When AlGaN2 (10-10) with a BaSi6 overlayer is calculated with r2SCAN with HSE06 band edges (remark: this method failed its lab check), the electron Schottky barrier is 1.00 eV and the hole Schottky barrier is 3.18 eV.